1. Cs2Fe2O(PO4)2 in P-1: r²SCAN+U volume 17.4 Å³/atom